crystal  case  theory  remark  result
amorphous HfO₂ with 6.7×10¹⁴ OH/cm²  reaction O-H* + HfCpCl3 → O-Hf(C5H5)Cl2* + HCl (HfCpCl3 = trichloro(cyclopentadienyl)hafnium) at a full inhibitor layer of acetic acid (bound by AcOH + OH* → C2H3O2* + H2O; 6.7 per nm²), less one molecule per cell,, 1.19 nm² cell, gas at 10 Pa  transition-state theory on ωB97M-V//r2SCAN+rVV10  not checked against measurements; a surface atom is drawn up, over an unknown barrier; from a constrained structure, not a true saddle; one patch of a glass that a learned potential made; with estimated vibrations  lg(r_net / s⁻¹) per site, competing pathways excluded, T = 150 °C -15.9; lg(r_net / s⁻¹) per site, competing pathways excluded, T = 250 °C -12.3; lg(r_net / s⁻¹) per site, competing pathways excluded, T = 350 °C -10.8
dried amorphous SiO2, with strained, exposed Si and 1.4 free OH per nm²  bis(cyclopentadienyl)ruthenium adsorbed, 1.45 nm² cell  transition-state theory on HSE06-D3(BJ)//r2SCAN+rVV10  not checked against measurements; one patch of a glass that a learned potential made; the slab has a lower form  Arrhenius activation energy of molecular desorption at 250 °C 0.77 eV; 150 °C rate constant for desorption as the intact molecule, as log10(k/s⁻¹) 7.1; 250 °C rate constant for desorption as the intact molecule, as log10(k/s⁻¹) 8.9; 350 °C rate constant for desorption as the intact molecule, as log10(k/s⁻¹) 10.1; 450 °C rate constant for desorption as the intact molecule, as log10(k/s⁻¹) 10.9
pristine W(110)  reaction Hf(NMe2)4 → Hf(NMe2)3* + NMe2* (Hf(NMe2)4 = tetrakis(dimethylamido)hafnium) at a full inhibitor layer of aniline (bound by aniline → C6H6N* + ½ H2; 2.7 per nm²), 1.48 nm² cell  r2SCAN+rVV10  the inhibitors move aside, over an unknown barrier  length of the reacting Hf–N bond in the transition-state structure 3.06 angstrom; length of the reacting N–W bond in the transition-state structure 2.40 angstrom
pristine Cu(111)  reaction Ru(EtCp)2 → C14H17Ru* + H* (by C-H scission; Ru(EtCp)2 = bis(ethylcyclopentadienyl)ruthenium) at a full inhibitor layer of 1-hexene (bound by BuCHCH2 → C6H11* + ½ H2; 2.7 per nm²), less one molecule per cell,, 1.48 nm² cell  optB88-vdW//r2SCAN+rVV10  not checked against measurements; an unconfirmed saddle  ETS relative to the separated reactants 0.12 eV; activation barrier relative to the adsorbed state 1.54 eV; inhibitor-induced shift in transition-state energy (inhibited minus uninhibited surface, each at its best site) -0.05 eV
bare TiN(100)  tricarbonyl(trimethylenemethane)ruthenium adsorbed on a full inhibitor layer of octylphosphonic acid (bound by OctPO3H2 → PC8H18O3* + ½ H2; 5.0 per nm²), 1.78 nm² cell, gas at 10 Pa  transition-state theory on rev-vdW-DF2//r2SCAN+rVV10  not checked against measurements; with estimated vibrations  log10 θ_mol,eq (fractional, non-reactive) at 250 °C -11.5
pristine Ru(0001)  reaction TiI4 → TiI3* + I* at a full inhibitor layer of aniline (bound by aniline → C6H6N* + ½ H2; 1.9 per nm²), less one molecule per cell,, 1.57 nm² cell, gas at 10 Pa  transition-state theory on optB88-vdW//r2SCAN+rVV10  not checked against measurements; an unconfirmed saddle; other bonds change too; with estimated vibrations  base-10 logarithm of the reverse rate coefficient in s⁻¹ at 400 °C 12.2; lg of the reactive collision probability at the surface at 400 °C 0.0